{"formula": "WC", "sg": "P6̄m2", "case": "WC-type, [0001] tension under a constant hydrostatic pressure of 4 GPa, other stress components relaxed, stress and strain relative to the hydrostatic state", "xc": "DFT (r2SCAN)", "ρv² of the slowest elastic wave at 10% elongation [GPa]": 203.1, "ρv² of the slowest elastic wave at 12.5% elongation [GPa]": 169.0}
{"formula": "GaS", "sg": "P6₃/mmc", "case": "structure type β-GaS, tensile axis ∥ [0001], other σ_ij = 0", "xc": "r²SCAN+rVV10", "remark": "the structure may change to another form before the highest stress", "ρv² of the slowest elastic wave at 6.2% elongation [GPa]": 0.7}
{"formula": "Be", "sg": "P6₃/mmc", "case": "shear plane (0001), shear direction [21̄1̄0], remaining stresses zero", "xc": "DFT (r2SCAN)", "ρv² of the slowest elastic wave under 15.8% shear strain [GPa]": 23.4}
{"formula": "TaSi₂", "sg": "P6₂22", "case": "C40-type, sheared along [011̄0] on the (0001) plane, remaining stresses relaxed to zero", "xc": "DFT (r2SCAN)", "ρv² of the slowest elastic wave under 17.5% shear strain [GPa]": 54.3}
{"formula": "Ru", "sg": "Fm3̄m", "case": "tensile axis [111], superimposed isotropic tension held at 2 GPa, remaining stresses relaxed, with the hydrostatically expanded crystal as the stress and strain reference", "xc": "DFT (r2SCAN)", "ρv² of the slowest elastic wave at 2.5% elongation [GPa]": 112.6}
{"formula": "TaAl₃", "sg": "I4/mmm", "case": "D0₂₂ structure, uniaxial strain (not stress) normal to (001), lateral lattice constrained", "xc": "DFT (r2SCAN)", "remark": "past the first instability in r2SCAN", "ρv² of the slowest elastic wave at 18% elongation [GPa]": 26.6, "ρv² of the slowest elastic wave at 21% elongation [GPa]": 3.5}
{"formula": "IrSi", "sg": "Pnma", "case": "structure type MnP, lattice parameters b < a < c, [010] tensile test under uniaxial stress conditions", "xc": "DFT (r2SCAN)", "ρv² of the slowest elastic wave at 15% elongation [GPa]": 21.8}
{"formula": "NiAl₃", "sg": "Pnma", "case": "cementite structure with lattice parameters c < a < b, shear on the (010) plane in the [001] direction, remaining stresses relaxed to zero", "xc": "DFT (r2SCAN)", "ρv² of the slowest elastic wave under 14% shear strain [GPa]": 23.8}
{"formula": "Rh", "sg": "Fm3̄m", "case": "tensile axis ∥ [221], all other σ_ij = 0", "xc": "DFT (r2SCAN)", "ρv² of the slowest elastic wave at 5% elongation [GPa]": 76.8, "ρv² of the slowest elastic wave at 7.5% elongation [GPa]": 33.2}
{"formula": "Co", "sg": "P6₃/mmc", "case": "relaxed (0001)[11̄00] shear, constant hydrostatic P = 4 GPa, stress and strain measured from the pressurized state", "xc": "DFT-PBEsol", "ρv² of the slowest elastic wave under 8.8% shear strain [GPa]": 33.6}